With r²SCAN, we obtain for Ca₂Ag₅Ga₅ (No. 47) a reflectivity at 450 nm of 59 %, a reflectivity at 550 nm of 59 %, a reflectivity at 633 nm of 62 % and a reflectivity at 650 nm of 64 %. With r²SCAN, we obtain for Ca2Pt3Ga4Ge (P-4m2) a reflectivity at 450 nm of 55 %, a reflectivity at 550 nm of 67 %, a reflectivity at 633 nm of 66 % and a reflectivity at 650 nm of 66 %. Calculations on Y₆Ag₅Sn (No. 71) with r²SCAN yield a reflectivity at 450 nm of 36 %, a reflectivity at 550 nm of 43 %, a reflectivity at 633 nm of 46 % and a reflectivity at 650 nm of 47 %. With r²SCAN, we obtain for TaCoRuGa (No. 216) a reflectivity at 450 nm of 50 %, a reflectivity at 550 nm of 47 %, a reflectivity at 633 nm of 46 % and a reflectivity at 650 nm of 47 %. With r²SCAN, we obtain for SrAu₈Bi₃ (No. 156) a reflectivity at 450 nm of 60 %, a reflectivity at 550 nm of 62 %, a reflectivity at 633 nm of 65 % and a reflectivity at 650 nm of 65 %. With r²SCAN, we obtain for RhRuSe₄ (No. 14) a reflectivity at 450 nm of 49 %, a reflectivity at 550 nm of 47 %, a reflectivity at 633 nm of 46 % and a reflectivity at 650 nm of 45 %. Calculations on ScHf₂Zr₃ (No. 189) with r²SCAN yield a reflectivity at 450 nm of 57 %, a reflectivity at 550 nm of 62 %, a reflectivity at 633 nm of 58 % and a reflectivity at 650 nm of 56 %. With r2SCAN+rVV10, we obtain for Te₃Se (No. 229) a reflectivity at 450 nm of 96 %, a reflectivity at 550 nm of 96 %, a reflectivity at 633 nm of 97 % and a reflectivity at 650 nm of 97 %. With r²SCAN, we obtain for Ti₂WSi₆ (No. 21) a reflectivity at 450 nm of 49 %, a reflectivity at 550 nm of 49 %, a reflectivity at 633 nm of 43 % and a reflectivity at 650 nm of 44 %. With r²SCAN, we obtain for Ca2Pd5Si3 (Ibam) a reflectivity at 450 nm of 49 %, a reflectivity at 550 nm of 61 %, a reflectivity at 633 nm of 69 % and a reflectivity at 650 nm of 69 %. With r²SCAN, we obtain for ScTi₂N (No. 65) a reflectivity at 450 nm of 42 %, a reflectivity at 550 nm of 54 %, a reflectivity at 633 nm of 58 % and a reflectivity at 650 nm of 58 %. Calculations on YRh₂Zn₂ (No. 127) with r²SCAN yield a reflectivity at 450 nm of 53 %, a reflectivity at 550 nm of 53 %, a reflectivity at 633 nm of 54 % and a reflectivity at 650 nm of 55 %. With r²SCAN, we obtain for Ti₂Ni₅Cu (No. 139) a reflectivity at 450 nm of 66 %, a reflectivity at 550 nm of 66 %, a reflectivity at 633 nm of 66 % and a reflectivity at 650 nm of 66 %. Calculations on Pt₃AgZn₄ (No. 47) with r²SCAN yield a reflectivity at 450 nm of 50 %, a reflectivity at 550 nm of 60 %, a reflectivity at 633 nm of 67 % and a reflectivity at 650 nm of 68 %. With r²SCAN, we obtain for La₃Ge₃Si₂ (No. 63) a reflectivity at 450 nm of 45 %, a reflectivity at 550 nm of 50 %, a reflectivity at 633 nm of 56 % and a reflectivity at 650 nm of 57 %. With r²SCAN, we obtain for YAg₆Al₆ (No. 71) a reflectivity at 450 nm of 62 %, a reflectivity at 550 nm of 65 %, a reflectivity at 633 nm of 65 % and a reflectivity at 650 nm of 64 %. With r²SCAN, we obtain for Ca₃PtAl₃Sn₂ (No. 189) a reflectivity at 450 nm of 49 %, a reflectivity at 550 nm of 58 %, a reflectivity at 633 nm of 55 % and a reflectivity at 650 nm of 53 %. Calculations on Ca₂Sn₃Bi₃ (No. 189) with r2SCAN+rVV10 yield a reflectivity at 450 nm of 64 %, a reflectivity at 550 nm of 66 %, a reflectivity at 633 nm of 60 % and a reflectivity at 650 nm of 58 %. Calculations on Pd₂ZnSi (No. 63) with r²SCAN yield a reflectivity at 450 nm of 51 %, a reflectivity at 550 nm of 57 %, a reflectivity at 633 nm of 57 % and a reflectivity at 650 nm of 57 %. With r²SCAN, we obtain for Sc₆Pt₅Ga (No. 10) a reflectivity at 450 nm of 26 %, a reflectivity at 550 nm of 43 %, a reflectivity at 633 nm of 57 % and a reflectivity at 650 nm of 59 %. Calculations on Cu₃AgIn (No. 12) with r²SCAN yield a reflectivity at 450 nm of 61 %, a reflectivity at 550 nm of 70 %, a reflectivity at 633 nm of 79 % and a reflectivity at 650 nm of 79 %. Calculations on La₆YAg₅ (No. 65) with r²SCAN yield a reflectivity at 450 nm of 48 %, a reflectivity at 550 nm of 59 %, a reflectivity at 633 nm of 63 % and a reflectivity at 650 nm of 63 %. Calculations on PrMnGe (No. 129) with r²SCAN yield a reflectivity at 450 nm of 44 %, a reflectivity at 550 nm of 49 %, a reflectivity at 633 nm of 52 % and a reflectivity at 650 nm of 51 %. With r²SCAN, we obtain for YMgNiPd (No. 216) a reflectivity at 450 nm of 53 %, a reflectivity at 550 nm of 58 %, a reflectivity at 633 nm of 65 % and a reflectivity at 650 nm of 66 %.